## TaRu16Si15 (Fm-3m)
DFT-r2SCAN results
ρλ figure of merit: 25.5 10⁻¹⁶ Ω m²
minimum ρλ over the transport axes: 25.5 10⁻¹⁶ Ω m²
product of bulk resistivity and mean free path along the least favourable axis: 25.5 10⁻¹⁶ Ω m²
current spin polarization P (majority minus minority): 0.00 %

## Pd3Si (Pnma, No. 62)
DFT-r2SCAN results
ρλ figure of merit: 31.9 10⁻¹⁶ Ω m²
minimum ρλ over the transport axes: 28.4 10⁻¹⁶ Ω m²
product of bulk resistivity and mean free path along the least favourable axis: 35.5 10⁻¹⁶ Ω m²
current spin polarization P (majority minus minority): 0.00 %

## Ni4Pt3 (R-3m)
DFT-r2SCAN results
ρλ figure of merit: 7.4 10⁻¹⁶ Ω m²
minimum ρλ over the transport axes: 5.9 10⁻¹⁶ Ω m²
product of bulk resistivity and mean free path along the least favourable axis: 16.0 10⁻¹⁶ Ω m²
current spin polarization P (majority minus minority): 24 %

## Ni18AlO38 (P-3, No. 147)
DFT-r2SCAN results
ρλ figure of merit: 91.9 10⁻¹⁶ Ω m²
minimum ρλ over the transport axes: 86.5 10⁻¹⁶ Ω m²
product of bulk resistivity and mean free path along the least favourable axis: 104.9 10⁻¹⁶ Ω m²
current spin polarization P (majority minus minority): 0.00 %